Q: What does vdW-DF3-opt1 give for Y3Ge2Si2 (C2/m)?
A: The average DOS within approximately ±0.2 eV of the Fermi level is 0.447 states/eV per atom.

Q: What does PBEsol+D3(BJ) give for neutral H_i in Al5Ga2InN8 (C222) (relative to the pure elements, supercell of 32 atoms) (remark: doubtful: it includes the strain energy of another functional's geometry)?
A: The E_form is 2.31 eV.

Q: What does r2SCAN give for the (11-20) facet of CrNSiTi (R3m) (d_slab = 4.3 Å)?
A: The mean distance to the closest neighbouring atom is 2.082 Å, the extent of the slab's atomic coordinates along the surface normal is 2.935 Å and the minimum nearest-neighbour distance is 1.915 Å.

Q: What does HSE06 give for neutral V_Se (next to 1 Al, 2 Cr and 1 Zn) in AlCr3Se8Zn2 (R-3m) (28-atom simulation cell) (remark: doubtful)?
A: The calculated widest band gap in the vicinity of the Fermi level is 0.227 eV.

Q: What does BLYP give for Zr3RhCu2Al3 (P-62m) (remark: doubtful: the average over energy may be far from the value at the Fermi level itself, and can even change the other way)?
A: The average DOS within approximately ±0.4 eV of the Fermi level is 0.773 states/eV per atom.

Task: estimate the PET-OMAD-S (machine-learned potential) result for Au5Bi3In5Sn2 (R3m).
Answer: formation enthalpy -0.14 eV per atom

Task: estimate the rVV10 result for a freestanding sheet of ClFeO4W (P4/nmm) (thickness of 2 layers) (remark: not the ground state).
Answer: ionisation energy 7.64 eV

Task: estimate the HSE06 result for K substituting for Rb in RbCaH2F (P4/mmm) (1 in 6).
Answer: calculated widest band gap in the vicinity of the Fermi level 4.260 eV and calculated HOMO-LUMO energy gap ΔE_HL 4.260 eV